Calculated properties

* Ti$_4$ZnAl$_3$ (P4/mmm, no. 123): r2SCAN V/N 16 Å3/atom